When CuSc₂O₄ (#14) is calculated with r²SCAN, the volume is 11.5 Å³/atom.
We ran HSE06 on Al4SiO8 (P21/c) and found that its HSE06 Young's modulus is 420 GPa, its HSE06 shear modulus G is 170 GPa and its B0 is 263 GPa. In experiments on Al4SiO8 (mullite, Pbam), the bulk modulus is 166.5 GPa (single crystal, 298 K, derived from single-crystal elastic constants, resonant ultrasound spectroscopy).
When the (112) MnRhAl surface (#123) is calculated with r²SCAN, the surface energy is 1.93 J/m2.
We ran r2SCAN+U on CoO (C2/m) and found that its saturation magnetisation μ_0M_s is 0.00 T and its energy change from FM to the most stable non-FM ordering is -56 meV per magnetic atom.
We ran r²SCAN on LiMgSc₅V₂N₈ (#10) and found that its bulk elastic modulus is 193 GPa.
When AlTiTaN₄ (#12) is calculated with r²SCAN, the volume is 9.6 Å³/atom.
When La₂PtO₅ (#14) is calculated with r2SCAN+rVV10, the magnetic moment is 0.00 Bohr magnetons per atom.
When kaliochalcite (KCu₂H₃S₂O₁₀) is calculated with HSE06, the theoretical direct band gap is 4.20 eV.